At the r²SCAN with HSE06 band edges level, Auᵢ in Al₇BN₈ (Cm, #8) (ordered phase of the alloy) (remark: a lower state may be missing; a charge may not be stable) shows a maximum stable charge state of 2 e. At the r²SCAN+rVV10 with HSE06 band edges level, Bi_Mo in rhombohedral molybdenum(IV) sulfide (remark: this method missed its lab check) shows a maximum stable charge state of 0.00 e. At the HSE06 hybrid DFT level, Se_Sb in zincblende indium(III) antimonide (F4̄3m, #216) (remark: a further charge may be stable; this method missed its lab check) shows a maximum stable charge state of 1 e and a lower limit of the stable charge states of 0.00 e. According to DD-RSH-CAM, Ir_Zn in Zn₄SeS₃ (P4̄3m, #215) (ordered phase of the alloy) has a maximum stable charge state of 2 e. According to HSE06 hybrid DFT, Si_Se in Ge₄Se₃S (P1̄, #2) (ordered compound, not a random alloy, Wyckoff site 2i, 3 × Ge at d_avg = 2.57 Å) (remark: a further charge may be stable; a charge may not be stable) has a maximum stable charge state of 4 e. According to r²SCAN+rVV10 with HSE06 band edges, Ir_Mo in 2H-molybdenum diselenide (remark: a further charge may be stable) has a maximum stable charge state of 1 e. At the r²SCAN with HSE06 band edges level, Cd_Ba in rhombohedral barium titanium oxide (remark: the carriers may be the host's own; a charge may not be stable; a further charge may be stable) shows a maximum stable charge state of 2 e. At the HSE06 hybrid DFT level, Pd_Pb in galena (lead sulphide) (Fm3̄m, #225) (remark: a further charge may be stable; this method missed its lab check) shows a maximum stable charge state of 0.00 e and a lower limit of the stable charge states of -2 e. At the r²SCAN+rVV10 with HSE06 band edges level, vanadium (V, which isn't a vacancy) on Bi's site in BiSbTe3 (P2/m) (an ordered alloy) (remark: this method missed its lab check) shows a maximum stable charge state of 0.00 e and a lower limit of the stable charge states of -1 e. According to DD-RSH-CAM, Bᵢ in MgZnO₂ (Pmc2₁, #26) (ordered phase of the alloy) (remark: a lower state may be missing; a further charge may be stable; this method missed its lab check) has a maximum stable charge state of 3 e and a lower limit of the stable charge states of 0.00 e. At the DD-RSH-CAM level, I_S in zincblende cadmium(II) sulfide (remark: a further charge may be stable; this method missed its lab check) shows a maximum stable charge state of 1 e and a lower limit of the stable charge states of 0.00 e. At the r²SCAN with HSE06 band edges level, Sr_Ga in indium gallium zinc oxide (R3m, #160) (remark: this method missed its lab check) shows a maximum stable charge state of 1 e. According to HSE06 hybrid DFT, Sc on Si's site in Si2CN4 (Aea2) (remark: a charge may not be stable; the carriers may be the host's own; a further charge may be stable; not checked against measurements) has a maximum stable charge state of 1 e. At the r²SCAN with HSE06 band edges level, Oᵢ in InAl₃As₄ (P4̄3m, #215) (ordered phase of the alloy) (remark: a lower state may be missing) shows a maximum stable charge state of 0.00 e and a lower limit of the stable charge states of -2 e. At the DD-RSH-CAM level, Mnᵢ in GaAl₇N₈ (Cm, #8) (ordered phase of the alloy) (remark: a lower state may be missing; a charge may not be stable; this method missed its lab check) shows a maximum stable charge state of 4 e. According to HSE06 hybrid DFT, Oᵢ in sphalerite (zinc(II) sulfide) (remark: a lower state may be missing; this method missed its lab check) has a maximum stable charge state of 1 e and a lower limit of the stable charge states of -2 e.